h-BN was studied in LDA (VWN), where its calculated electronic band gap equals 3.37 eV. As measured, it has a band gap of 6.0 eV (hexagonal (α-BN), approximate).
CoPd (space group R-3m) (at 6 GPa) was studied in SevenNet-l3i5 (machine-learned potential), where its V/N equals 13.1 Å³ per atom.
Within DFT (LDA), TiCoIrAl (space group P4222) is found to have a mean density of states in a window of roughly ±0.4 eV centred on E<sub>F</sub> of 0.716 states/eV per atom, a spin polarization ratio near the Fermi energy of 6.50 % and a highest spin magnetic moment among all atomic sites of 0.636 μ_B.
Within rev-vdW-DF2, BiSF (space group Pnma) is found to have a bulk modulus B of 48 GPa.
Within rSCAN, Nb<sub>2</sub>O<sub>5</sub> (space group No. 12) ([100]–[010] shear strain: +2.25%) is found to have a CBM effective mass of 0.75 m0. As measured, Nb2O5 (α) has an electron mass of 4 m_e (oxygen-deficient, n-type, Seebeck effect).
Within EAM (force field), MgFePd<sub>6</sub> (space group No. 123) (biaxial ε<sub>∥</sub> = -2%, (001) plane) is found to have an elastic strain energy of 5.312 meV atom⁻¹ and an average in-plane stress (σ<sub>xx</sub> + σ<sub>yy</sub>)/2 (tensile > 0) of -3.035 GPa.
La<sub>2</sub>Sc<sub>3</sub>LuO<sub>9</sub> (space group No. 156) was studied in BEEF-vdW, where its V/N equals 13.5 Å³ per atom.
orthorhombic FeB<sub>4</sub> (uniaxial strain ε = +1% along [010]) was studied in OFR2, where its mean density of states in a window of roughly ±0.2 eV centred on E<sub>F</sub> equals 0.368 states/eV per atom, its elastic strain energy equals 1.442 meV atom⁻¹ and its applied uniaxial stress (σ > 0 for tension) equals 6.750 GPa.